formula; symmetry; case; method; remark; result; expt.
pyrite-type lead dioxide; -; Mg_Pb defect, 25% Mg substitution; DFT-PBEsol; -; calculated energy gap between occupied and unoccupied states 0.000 eV; -
Pt3 Ti2; No. 63; -; SG4; doubtful: it includes the strain energy of another functional's geometry; formation energy per atom -0.91 eV atom⁻¹; -
Au2 Mg1 Sc1 (112̄0) surface; No. 194; 11.3 Å thin film; DFT-HSE06; -; work function φ 3.89 eV; -
calcium peroxide; No. 205; -; HSE06+BSE; -; "exciton binding energy (lowest direct state) 2.619 eV; lowest bright exciton energy 3.204 eV; n at 589 nm including e–h interaction 1.793"; CaO2 (tetragonal, I4/mmm): refractive index = 1.895 (at 589 nm)